Calculated properties

| formula | symmetry | method | formation energy [eV/atom] |
|---|---|---|---|
| monoclinic EuHPO4 | P21/c | r2SCAN | -2.54 |